Calculated properties

| crystal | symmetry | method | mean imaginary part of the interband dielectric function from 800 to 2500 nm |
|---|---|---|---|
| Fe3Ru | P4/mmm | r²SCAN | 46 |
| Y2Zn17 | R-3m | r²SCAN | 48 |
| Ca2ZnAl3 | Cm | r²SCAN | 25 |
| ScPd2Si2 | P4/nmm | r²SCAN | 22 |
| Pt2Cu3Zn | Cmmm | r²SCAN | 31 |
| PdAg | Pmmn | r²SCAN | 25 |
| FeNi3P2 | Ibam | r²SCAN | 37 |
| Y5ZrSb6 | C2/m | r2SCAN+rVV10 | 8.3 |
| Y2Zr3Si4 | P21/c | r²SCAN | 28 |
| Y3Au2Si4 | C2/m | r²SCAN | 24 |
| Ti2Ni9Pt | P4/mmm | r²SCAN | 54 |
| ScPt2Si2 | C2/m | r²SCAN | 27 |